Calculated properties

r²SCAN gives the (01-15) surface of GaTaN2 (space group R3m) (remark: may be polar) a surface energy per unit area of 1.13 J m⁻².

GGA-PBEsol predicts that the (20-21) face of hexagonal tantalum hemicarbide (Ta2C) (space group P63mc, hexagonal) has a surface energy per unit area of 3.26 J m⁻².

r²SCAN gives tetragonal BeGeAs2(103) surface (space group P41212, tetragonal) a surface energy per unit area of 0.74 J m⁻².

r2SCAN+U predicts that tetragonal Ba2SrFe2TiO8(102) surface (space group P4/mmm, tetragonal) has a surface energy per unit area of 1.08 J m⁻².

r²SCAN predicts that tetragonal Ta6Ni16Ge3Si4(100) surface (space group I4/mmm, tetragonal) (NM calculation) has a surface energy per unit area of 2.35 J m⁻².

r²SCAN gives trigonal BaSr2Mg2Cu2P4(10-13) surface (space group P-3m1, trigonal) a surface energy per unit area of 0.69 J m⁻².

r2SCAN+rVV10 predicts that orthorhombic LiSr4AgAs2Te2(183) surface (space group Pmmn, orthorhombic) has a surface energy per unit area of 0.77 J m⁻².

r²SCAN gives the (041) surface of Sc3Ni2Si3 (space group Cmcm) (no spin) a surface energy per unit area of 1.56 J m⁻².

r²SCAN gives the (021) face of orthorhombic trinickel boride (Ni3B) (space group Pnma, orthorhombic) (NM calculation) a surface energy per unit area of 2.57 J m⁻².

GGA-PBEsol gives hexagonal Ta4CN3(10-12) surface (space group P63/mmc, hexagonal) a surface energy per unit area of 3.00 J m⁻².

r²SCAN predicts that triclinic Sr16Bi8Sc6InRhO48(001) surface (space group P-1, triclinic) has a surface energy per unit area of 1.12 J m⁻².

r²SCAN predicts that the (11-1) face of triclinic TlDy15O23(O2) (space group P1, triclinic) has a surface energy per unit area of 1.03 J m⁻².

r²SCAN predicts that the (10-12) surface of Y5Pd3 (space group P63/mcm) has a surface energy per unit area of 0.98 J m⁻².

r²SCAN predicts that monoclinic PdGa2S4(100) surface (space group P2/c, monoclinic) has a surface energy per unit area of 0.03 J m⁻².

r²SCAN predicts that orthorhombic Ti3Ge(130) surface (space group Cmcm, orthorhombic) has a surface energy per unit area of 1.78 J m⁻².

r2SCAN+rVV10 predicts that the (100) surface of Cs2NdCl5 (space group Pnma) has a surface energy per unit area of 0.21 J m⁻².

r2SCAN+rVV10 predicts that rhombohedral TcHg7GeAs6P6(0001) surface (space group R3, rhombohedral) has a surface energy per unit area of 0.24 J m⁻².

r²SCAN gives orthorhombic LiMg5Ti12O30(100) surface (space group Amm2, orthorhombic) a surface energy per unit area of 0.95 J m⁻².

r²SCAN predicts that rhombohedral Ni3Zr8IrN8Se8(0001) surface (space group R-3m, rhombohedral) has a surface energy per unit area of 0.88 J m⁻².

r2SCAN+rVV10 gives orthorhombic CaIn2Se4(011) surface (space group Cccm, orthorhombic) a surface energy per unit area of 0.30 J m⁻².

r²SCAN gives monoclinic TaNb11Si11B(110) surface (space group Cm, monoclinic) a surface energy per unit area of 1.63 J m⁻².

r²SCAN predicts that the (001) surface of RbTl3Cr2V2Cl10F2 (space group P1) has a surface energy per unit area of 0.44 J m⁻².

r²SCAN predicts that triclinic NaLi6Pb8Cl24(02-1) surface (space group P-1, triclinic) has a surface energy per unit area of 0.27 J m⁻².

r²SCAN predicts that monoclinic Cu2HgSiSeS3(11-1) surface (space group Cm, monoclinic) has a surface energy per unit area of 0.43 J m⁻².